Computed values

compound & space group & case & theory & theoretical E$_{g}$^dir [eV] \\
\hline
Na$_{4}$AuIBrCl & P2/m & +0.8% [001] uniaxial strain & PBE0 & 3.511 \\